Relaxed structures from a DFT study of the etch step (*Si)2(*SiH)Si• + ClF3(g) → (*Si)2(*SiH)SiF + ClF2(g) (the dangling bond taking F from ClF3) on Si(100)-(2×1), with one H on each dimer atom

They can include metastable forms, forms that only their symmetry keeps from distorting, and reference structures, such as a clean host or a free molecule. Many lattices were held, and may come from another functional. Learned potentials proposed many of the starting structures, and made any amorphous part.

A slab (1 Cl, 3 F, 23 H and 56 Si atoms, net moment 1 μB), relaxed in r2SCAN+rVV10 with the first 32 atoms held:
83
Lattice="10.8715 0 0 0 10.8715 0 0 0 25" pbc="T T F"
H 0.806 0.806 6.005
H 6.239 0.804 6
H 1.912 1.912 6.005
H 7.35 1.914 6
H 3.524 3.524 6.005
H 8.957 3.522 6
H 4.63 4.63 6.005
H 10.068 4.632 6
H 0.804 6.239 6
H 6.242 6.242 6.005
H 7.348 7.348 6.005
H 1.914 7.35 6
H 3.522 8.957 6
H 8.959 8.959 6.005
H 4.632 10.068 6
H 10.066 10.066 6.005
Si 0 0 6.928
Si 5.436 0 6.928
Si 2.718 2.718 6.928
Si 8.154 2.718 6.928
Si 0 5.436 6.928
Si 5.436 5.436 6.928
Si 2.718 8.154 6.928
Si 8.154 8.154 6.928
Si 4.077 1.359 8.287
Si 9.513 1.359 8.287
Si 1.359 4.077 8.287
Si 6.795 4.077 8.287
Si 4.077 6.795 8.287
Si 9.513 6.795 8.287
Si 1.359 9.513 8.287
Si 6.795 9.513 8.287
Si 8.136 0.017 9.641
Si 5.458 2.695 9.642
Si 10.855 2.744 9.64
Si 8.178 5.416 9.643
Si 2.694 5.459 9.647
Si 0.029 8.125 9.647
Si 5.411 8.171 9.64
Si 2.738 10.846 9.642
Si 1.363 1.365 10.926
Si 4.078 4.076 10.931
Si 6.789 6.794 10.928
Si 9.514 9.509 10.929
Si 6.798 1.357 11.079
Si 9.544 4.106 11.081
Si 1.362 6.792 11.101
Si 4.048 9.482 11.079
Si 2.716 2.724 12.248
Si 5.428 5.439 12.249
Si 8.165 8.136 12.24
Si 0.015 10.864 12.235
Si 8.186 2.735 12.45
Si 0.021 5.448 12.545
Si 2.707 8.133 12.542
Si 5.419 10.841 12.45
Si 9.601 1.31 13.692
Si 4.005 1.395 13.694
Si 6.761 4.153 13.691
Si 6.844 9.424 13.692
Si 1.457 3.999 13.791
Si 4.153 6.698 13.795
Si 9.442 6.89 13.78
Si 1.263 9.587 13.77
Si 5.029 3.129 14.889
Si 8.589 10.435 14.891
Si 2.219 0.5 14.968
Si 0.517 2.194 14.973
Si 3.337 4.816 15.012
Si 7.653 5.935 14.971
Si 5.959 7.637 14.974
Si 10.277 8.755 14.991
F 0.075 5.457 15.769
Cl 1.403 6.749 15.796
F 2.729 8.046 15.765
H 5.432 2.729 16.267
H 8.182 10.844 16.267
H 2.622 0.131 16.351
H 0.107 2.55 16.358
H 8.013 5.526 16.355
H 5.607 8.052 16.358
H 10.467 8.584 16.451
F 3.268 4.878 16.621
